{"compound": "amorphous-phase Ga2O3", "system": "Ga atom (bonded to 5 O; 3.88 Å from the defect) at an O vacancy (charge +2; the missing O was bonded to 3 Ga; nearest metals Ga at 2.2 Å, Ga at 2.4 Å, Ga at 2.7 Å, Ga at 3.4 Å and Ga at 3.5 Å)", "method": "LAK on r2SCAN geometries", "remark": "such values missed their lab check; a learned potential made the glass", "C_Q(⁷¹Ga) [MHz]": 10.3}
{"compound": "amorphous phase of InGaZnO4 (3 K/ps quench)", "system": "Ga atom (bonded to 4 O; 3.60 Å from the defect) at an O vacancy holding one H (charge +1; as H on metal; the missing O was bonded to 3 In; nearest metals In at 2.1 Å, In at 2.1 Å, In at 2.2 Å, Zn at 2.9 Å and Ga at 3.4 Å)", "method": "HSE06 on r2SCAN geometries", "remark": "such values missed their lab check; a learned potential made the glass", "C_Q(⁷¹Ga) [MHz]": 12.1}
{"compound": "amorphous mixed oxide of indium, gallium and zinc in the atomic proportions 2:2:1", "system": "Ga atom (bonded to 4 O; 3.86 Å from the defect) at interstitial H (charge -1; as H on metal; nearest metals Ga at 1.8 Å, Zn at 1.9 Å, In at 2.0 Å, Ga at 3.3 Å and Zn at 3.7 Å)", "method": "LAK on r2SCAN geometries", "remark": "such values missed their lab check; a learned potential made the glass; usually not the lowest form at this charge", "C_Q(⁷¹Ga) [MHz]": 18.3}
{"compound": "amorphous mixed oxide of indium, gallium and zinc in the atomic proportions 1:3:2", "system": "Ga atom (bonded to 4 O; 3.85 Å from the defect) at an O vacancy holding one H (charge +1; as H on metal; the missing O was bonded to 1 In and 2 Ga; nearest metals Ga at 1.8 Å, In at 2.1 Å, Ga at 2.8 Å, Ga at 3.2 Å and Ga at 3.2 Å)", "method": "r2SCAN", "remark": "such values missed their lab check; a learned potential made the glass", "C_Q(⁷¹Ga) [MHz]": 18.3, "EFG asymmetry parameter η": 0.87}